First-principles data

Q: What does GGA-PBEsol give for a cluster of 6 tin atoms on the molybdenum (110) surface with half a monolayer of oxygen ordered (2×1) in threefold hollow sites (lowest-energy structure found, unreacted with the surface) (remark: the same calculation in r2SCAN+rVV10 missed its lab check; a larger cell may hold a lower, longer shape; rests on an intact structure that is metastable against reacting with the surface; the program warned about an electronic state)?
A: The binding energy per atom against free atoms (positive if bound) is 3.68 eV.

Task: estimate the rev-vdW-DF2 result for a 4-atom tin cluster supported on monolayer HfS2 in the 1T phase (lowest-energy structure found, unreacted with the surface) (remark: the same calculation in r2SCAN+rVV10 missed its lab check; the program warned about an electronic state).
Answer: binding energy per atom against free atoms (positive if bound) 2.72 eV

Task: estimate the GGA-PBEsol result for the Mn_6 cluster on α-cristobalite SiO2(101) (2.4 OSiMe3/nm², 2.4 OH/nm²) (lowest-energy structure found, unreacted with the surface) (remark: the same calculation in r2SCAN+rVV10 missed its lab check; may include a change of the surface itself; an atom lies within the surface; rests on an intact structure that is metastable against reacting with the surface; its magnetic state differs between methods).
Answer: binding energy per atom against free atoms (positive if bound) 1.98 eV, energy to split into adsorbed clusters of 4 and 2 atoms 4.53 eV and energy to split into adsorbed clusters of 3 and 3 atoms 4.55 eV

Task: estimate the HSE06+D3(BJ)//r²SCAN+rVV10 result for Mo_6 cluster on the clean m-WO3(001) surface (lowest-energy structure found, unreacted with the surface) (remark: the same calculation in r2SCAN+rVV10 missed its lab check; an atom lies within the surface).
Answer: binding energy per atom against free atoms (positive if bound) 3.86 eV and energy to split into adsorbed clusters of 4 and 2 atoms 1.17 eV